Computed values

When the band of the Si-Cl stretch of Cl bonded to Si (mixed with the motion of the slab's own bonds; one mode per cell) at the reacting site after the step SiH3Cl(g) → SiH3* + Cl* (at two bonded surface atoms (bare Si and bare Si)) on otherwise H-covered Si(110) (1.3 nm² cell) is calculated with rev-vdW-DF2 (remark: the product may have lower forms), the harmonic wavenumber is 481 cm-1.
When the band of the Hf-Cl stretch of Cl bonded to Hf (the higher in wavenumber of 2 such; one mode per cell) at the reacting site after the step HfCl4 → HfCl3* + Cl* on bare GaAs(110) (supercell cross-section 1.4 nm²) is calculated with rev-vdW-DF2 (remark: the product may have lower forms), the harmonic wavenumber is 397 cm-1.
When the band of the free N-H stretch of hydrogen-bonded NH2 bonded to Hf and Si (one mode per cell) at the reacting site after the step N-HfCl3* + NH3 → N-HfCl2(NH2)* + HCl (earlier: HfCl4 binds at N-H and loses Cl as HCl) on β-Si₃N₄(0001) (NH₂: 6.0 nm⁻², NH: 6.0 nm⁻²) (supercell cross-section 1.5 nm²) is calculated with rev-vdW-DF2 (remark: such values missed their lab check in r2SCAN+rVV10; the product may have lower forms), the harmonic wavenumber is 3337 cm-1.
We ran rev-vdW-DF2 on the band of the bend of SiH bonded to three C (mixed with the motion of the slab's own bonds; skeletal bend at C bonded to four Si; the 2nd highest in wavenumber of 3 such; 8 modes per cell) at the reacting site after the step SiH4(g) → SiH3* + H* (at two bonded surface atoms (bare Si and bare C)) on otherwise H-covered 4H-SiC(11-20) (1.1 nm² cell) (remark: the product may have lower forms; less sure, as it couples to atoms that were held) and found that its harmonic wavenumber (intensity-weighted mean) is 786 cm-1.
We ran PBEsol on the band of the bend of OH bonded to two Hf (the lower in wavenumber of 2 such; one mode per cell) at the reacting site before the step OH* + aniline → NHPh* + H2O on hydroxylated monoclinic HfO2(-111), with 2.3 terminal OH and 2.3 bridging OH per nm² (1.3 nm² cell) (remark: such values missed their lab check in r2SCAN+rVV10) and found that its harmonic wavenumber is 1022 cm-1.
When the band of the O-H stretch of OH bonded to Hf (one mode per cell) at the reacting site after the step O-HfCl3* + H2O → O-HfCl2(OH)* + HCl (earlier: HfCl4 binds at O-H and loses Cl as HCl) on α-cristobalite SiO₂(101) surface with 4.9 single silanol groups per nm² (supercell cross-section 1.6 nm²) is calculated with PBEsol (remark: such values missed their lab check in r2SCAN+rVV10; the product may have lower forms), the harmonic wavenumber is 3700 cm-1.